{"compound": "a single B adatom on Rh(111)", "method": "r²SCAN+rVV10", "remark": "not checked against measurements; the slab's magnetism may be an artefact", "adsorption energy relative to the free atom (negative = bound) [eV]": -6.593}
{"compound": "one Al adatom on Al(111) with substitutional Mo at x = 0.25 in the first atomic layer", "method": "r²SCAN+rVV10", "remark": "this method missed its lab check on metal adatoms; the slab's magnetism may be an artefact; the added element's arrangement is assumed", "adsorption energy relative to the free atom (negative = bound) [eV]": -2.905}